Simulation summary

When Ni3In2Sn (P6/mmm) is calculated with r2SCAN meta-GGA, the density of states within about 0.2 eV of the Fermi energy is 0.522 states/eV per atom.
When WMoRuCu intermetallic (Pmm2, no. 25) is calculated with HISS+SOC, the density of states within about 0.2 eV of the Fermi energy is 0.522 states/eV per atom and the average Fermi velocity is 5.114 10⁵ m/s.
We ran optB88-vdW on Y2CuPd (Fm-3m) and found that its density of states within about 0.2 eV of the Fermi energy is 0.702 states/eV per atom and its average Fermi velocity is 5.128 10⁵ m/s.
We ran r2SCAN meta-GGA on W8NbMo (P-1) (-1.5% biaxial strain in the (001) plane) (remark: doubtful) and found that its density of states within about 0.2 eV of the Fermi energy is 0.420 states/eV per atom.
When lead silicide (PbSi₃) (P6̄m2, no. 187) is calculated with r2SCAN meta-GGA, the density of states within about 0.2 eV of the Fermi energy is 0.161 states/eV per atom.
We ran LAK on BaPd intermetallic (R3̄m, no. 166) (remark: doubtful) and found that its density of states within about 0.2 eV of the Fermi energy is 0.518 states/eV per atom and its average Fermi velocity is 2.663 10⁵ m/s.
We ran r²SCAN+D3(BJ) on CrB-type vanadium monoboride (Cmcm, no. 63) ((100) biaxial strain, ε = +2.4%) and found that its density of states within about 0.2 eV of the Fermi energy is 0.304 states/eV per atom, its average Fermi velocity is 4.111 10⁵ m/s, its E(ε) − E(0) is 20.78 meV per atom and its ⟨σ∥⟩ (tension positive) is 15.09 GPa.
We ran optB88-vdW on Ca₂Pd₂Cu intermetallic (Immm, no. 71) and found that its density of states within about 0.2 eV of the Fermi energy is 0.339 states/eV per atom.
When MoPt₃ intermetallic (P4/mmm, no. 123) is calculated with HSEsol, the density of states within about 0.2 eV of the Fermi energy is 0.520 states/eV per atom and the average Fermi velocity is 7.763 10⁵ m/s.
We ran TPSS on ordered W₀.₅Mo₀.₅O₂ (Cmmm, no. 65) (-0.75% uniaxial deformation along [001]) and found that its density of states within about 0.2 eV of the Fermi energy is 0.282 states/eV per atom.
We ran r2SCAN meta-GGA on W₄Ru₃ intermetallic (R3m, no. 160) (same cell size and shape as W₄Mo₃) and found that its density of states within about 0.2 eV of the Fermi energy is 0.851 states/eV per atom.
When ordered In₀.₇₅Ga₀.₂₅Bi (P4̄m2, no. 115) is calculated with r²SCAN+SOC, the density of states within about 0.2 eV of the Fermi energy is 0.129 states/eV per atom.
We ran AM05 on calcium nickel arsenide (CaNi₂As₂) (P3̄m1, no. 164) and found that its density of states within about 0.2 eV of the Fermi energy is 0.591 states/eV per atom.
We ran MS2 on NbAl intermetallic (P6₃/mmc, no. 194) and found that its density of states within about 0.2 eV of the Fermi energy is 0.607 states/eV per atom and its average Fermi velocity is 5.085 10⁵ m/s.
When Zr₂VZn intermetallic (P4/mmm, no. 123) (same cell size and shape as Ti₂VZn) is calculated with rVV10, the density of states within about 0.2 eV of the Fermi energy is 1.065 states/eV per atom and the average Fermi velocity is 3.178 10⁵ m/s.
When Cu₃AsTe₂Se₂ (C2, no. 5) (+2% uniaxial deformation along [001]) is calculated with r²SCAN+SOC, the density of states within about 0.2 eV of the Fermi energy is 0.285 states/eV per atom.
We ran r2SCAN meta-GGA on Zr5Ni3 (P4/mmm) and found that its density of states within about 0.2 eV of the Fermi energy is 0.996 states/eV per atom, its Voigt–Reuss–Hill shear modulus is 40.14 GPa, its aggregate Young's modulus Y (VRH) is 108.9 GPa, its stiffness matrix element C11 is 201.3 GPa, its stiffness matrix element C12 is 84.53 GPa and its stiffness matrix element C13 is 100.9 GPa.
When CsIn₂ intermetallic (Imma, no. 74) is calculated with TASK, the density of states within about 0.2 eV of the Fermi energy is 0.692 states/eV per atom.
When ZrCdNAs (R3̄m, no. 166) is calculated with r2SCAN meta-GGA, the density of states within about 0.2 eV of the Fermi energy is 0.098 states/eV per atom.
We ran optPBE-vdW on Ti2VSi2Ge (Cmmm) and found that its density of states within about 0.2 eV of the Fermi energy is 0.672 states/eV per atom.
When La₃AuGa₂ intermetallic (P4/mmm, no. 123) ((001) biaxial strain, ε = -1.5%) is calculated with HSE06 hybrid DFT, the density of states within about 0.2 eV of the Fermi energy is 0.689 states/eV per atom, the E(ε) − E(0) is 1.379 meV per atom and the ⟨σ∥⟩ (tension positive) is -0.382 GPa.
We ran v2-sregTM on Cu3PtNi2 (P3m1) and found that its density of states within about 0.2 eV of the Fermi energy is 0.751 states/eV per atom, its spin polarisation of the electronic states near the Fermi level is -52.93 % and its maximum site-projected spin moment is 0.598 μB.
We ran r²SCAN+SOC on TiGe₂ (titanium digermanide) (P6₂22, no. 180) and found that its density of states within about 0.2 eV of the Fermi energy is 0.432 states/eV per atom.
We ran WC on titanium oxide (Ti₃O) (R3̄c, no. 167) and found that its density of states within about 0.2 eV of the Fermi energy is 0.580 states/eV per atom.
We ran HSE06 hybrid DFT on In3As2 (P-3m1) and found that its density of states within about 0.2 eV of the Fermi energy is 0.292 states/eV per atom.
We ran r2SCAN meta-GGA on Heusler FeCo₂Ge (Fm3̄m, no. 225) and found that its density of states within about 0.2 eV of the Fermi energy is 0.153 states/eV per atom, its average Fermi velocity is 9.894 10⁵ m/s, its spin polarisation of the electronic states near the Fermi level is 96.71 % and its maximum site-projected spin moment is 3.143 μB.
When Zn2AuCu (P4/mmm) (on the lattice of Pt2AuCu) is calculated with OFR2, the density of states within about 0.2 eV of the Fermi energy is 0.279 states/eV per atom and the average Fermi velocity is 9.606 10⁵ m/s.
We ran SCAN on HfNbO4 (I-4m2) (at 4 GPa) and found that its density of states within about 0.2 eV of the Fermi energy is 0.847 states/eV per atom.
We ran MS-B86bl on CdPdAu6 (I4/mmm) (at 2 GPa) (remark: doubtful) and found that its density of states within about 0.2 eV of the Fermi energy is 0.305 states/eV per atom.
When Hf₄ON (Cmmm, no. 65) is calculated with HISS+SOC, the density of states within about 0.2 eV of the Fermi energy is 0.303 states/eV per atom.
We ran r2SCAN meta-GGA on ZrIrAl (P63/mmc) and found that its density of states within about 0.2 eV of the Fermi energy is 0.411 states/eV per atom, its ħω_p (directional average) is 5.420 eV, its Drude plasma frequency for light polarized in the basal plane is 4.917 eV, its free-carrier plasma energy in the c direction is 6.306 eV, its orientation-averaged ρλ product is 11.96 10⁻¹⁶ Ω m² and its ρλ perpendicular to the c-axis is 13.14 10⁻¹⁶ Ω m².
We ran DFT (PBEsol) on LaCd2SnGe (I4mm) and found that its density of states within about 0.2 eV of the Fermi energy is 0.345 states/eV per atom, its ħω_p (directional average) is 4.574 eV, its Drude plasma frequency for light polarized in the basal plane is 4.052 eV, its free-carrier plasma energy in the c direction is 5.470 eV, its orientation-averaged ρλ product is 18.76 10⁻¹⁶ Ω m² and its ρλ perpendicular to the c-axis is 21.59 10⁻¹⁶ Ω m².